With r²SCAN+rVV10, we obtain for BiCuSrSb (P4/nmm) an electric field gradient V$_{zz}$ at Sb of 6.92 ×10²¹ V/m², an electric field gradient asymmetry η at the antimony nucleus of 0.00, a Sb quadrupolar coupling magnitude of 90.8 MHz and a max. NQR freq. (Sb) of 27.3 MHz.

Calculations on Y$_{4}$SiTe$_{2}$S (P2/m) with r²SCAN+rVV10 yield a bare intraband plasma frequency ħω_p of 3.50 eV, a minimum unscreened plasma energy over polarizations of 2.48 eV, a lowest-energy plasmon of 16.31 eV, a solar-weighted absorptance of an optically thick sample of 60 %, a daylight transmission at 10 nm thickness of 48 % and a hyperbolic window width of 0.38 eV.

Calculations on Ag$_{5}$IF$_{4}$ (C2/m) with DFT-r2SCAN yield a 4d-projected electron count per Ag site in the occupied bands of 9.9, an occupied Ag 4d band center relative to the valence band maximum of -2.24 eV, a 5p-projected electron count per I site in the occupied bands of 5.3, an occupied I 5p band center relative to the valence band maximum of -3.05 eV, a 2p-projected electron count per F site in the occupied bands of 5.7 and an occupied F 2p band center relative to the valence band maximum of -3.91 eV.

Calculations on ScBaP (P4/nmm) with r²SCAN+rVV10 yield an absorptive part of the interband relative permittivity at 0.5 eV of 30, an absorptive part of the interband relative permittivity at 0.75 eV of 21, an absorptive part of the interband relative permittivity at 1 eV of 13, an absorptive part of the interband relative permittivity at 1.25 eV of 8.3, an absorptive part of the interband relative permittivity at 1.5 eV of 6.6 and an absorptive part of the interband relative permittivity at 2 eV of 4.5.

Calculations on Rb2AgGaF6 (Fm-3m) with DFT-HSE06 yield a theoretical bandgap of 4.50 eV.

With DFT-r2SCAN, we obtain for RuYRa$_{2}$O$_{6}$ (Fm$\bar{3}$m) a theoretical minimum direct band gap of 1.10 eV and a theoretical E$_{g}$^SOC of 0.99 eV.

Calculations on RuRhLa$_{2}$O$_{8}$ (P$\bar{1}$) with DFT-HSE06 yield a theoretical minimum direct band gap of 1.28 eV.

With r²SCAN+rVV10, we obtain for NaLiHfBr6 (P-31c) a mean Na Bader volume of 9.7 Å^3, a mean Li Bader volume of 3.8 Å^3, a mean Hf Bader volume of 12.5 Å^3 and a mean Br Bader volume of 37.7 Å^3.

With DFT-r2SCAN, we obtain for Ga$_{4}$Pd$_{2}$RhSr (R$\bar{3}$m) a reflectance (λ = 450 nm) of 38 %, a reflectance (λ = 550 nm) of 55 %, a reflectance (λ = 633 nm) of 57 % and a reflectance (λ = 650 nm) of 57 %.

With DFT-r2SCAN, we obtain for ordered Ba$_{0.5}$Ca$_{2.5}$Zn$_{2}$ (P4/mmm) an electronic DOS at the Fermi energy of 0.71 per eV per atom.

Calculations on BiIn2RuO8 (Cmmm) with DFT-r2SCAN yield an energy above the hull (EAH) of 42 meV/atom, a cohesive energy E$_{c}$ of 4.34 eV per atom, a crystal density of 7.33 g cm⁻³ and an energy of formation including the spin-orbit interaction of -1.288 eV per atom.

Calculations on IrCeSiH (P4/nmm) with DFT-r2SCAN yield a NN Ir–Si separation of 2.40 Å and a NN Ce–H separation of 2.41 Å.